Compound & Space group & System & Method & Result \\
\hline
o-hafnia & Pca2$_1$, #29 & Zr–Si defect pair (Zr$_{Hf}$–Si$_{Hf}$), charge -2, C1 symmetry, atom: the defect's Si, with 3 O as neighbours & HSE06 at r2SCAN's lattice & largest wavenumber from the one-atom partial Hessian (rest of the lattice frozen) 427 cm-1 \\
β-Si3N4 & P63/m & interstitial H, charge +1, C3 symmetry, atom: the defect's H, with 1 N as neighbours & DFT-r2SCAN & largest wavenumber from the one-atom partial Hessian (rest of the lattice frozen) 2348 cm-1; Einstein wavenumber along the intermediate principal axis (all other atoms fixed) 1352 cm-1; Einstein wavenumber along the softest principal axis (all other atoms fixed) 1349 cm-1 \\
diamond cubic silicon & - & Li–Zn defect pair (Li$_{i}$–Zn$_{Si}$), charge -1, C3v symmetry, atom: the defect's Li, with 1 Zn and 9 Si as neighbours & HSE06 at r2SCAN's lattice & Einstein wavenumber ν̃_E in the stiffest direction with the remaining atoms held fixed (supercell of 64 sites, one k-point) 431 cm-1 \\
4H-silicon carbide & - & pair made of a vanadium-on-Si substitution and a S-on-C substitution, 4H polytype, charge +2, Cs but nearly C3v symmetry, atom: the defect's S, with 3 Si and 1 V as neighbours & PBEsol at r2SCAN's lattice & largest wavenumber from the one-atom partial Hessian (rest of the lattice frozen) 386 cm-1 \\
alpha-quartz silica & P3$_2$21, #154 & F–S defect pair (F$_{i}$–S$_{O}$), charge 0, C1 symmetry, atom: the defect's F, with 1 Si as neighbours & RPBE at r2SCAN's lattice & largest wavenumber from the one-atom partial Hessian (rest of the lattice frozen) 671 cm-1 \\
monoclinic HZO (HfZrO$_4$) & Pc, #7 & N–N defect pair (N$_{O}$–N$_{O}$), polar orthorhombic phase, Hf and Zr in alternate (001) planes, charge +4, at a 4-fold site of O, C1 symmetry, atom: one of the defect's two N, with 1 N, 2 Hf and 1 Zr as neighbours & DFT-r2SCAN & largest wavenumber from the one-atom partial Hessian (rest of the lattice frozen) 1584 cm-1; Einstein wavenumber along the intermediate principal axis (all other atoms fixed) 402 cm-1; Einstein wavenumber along the softest principal axis (all other atoms fixed) 247 cm-1 \\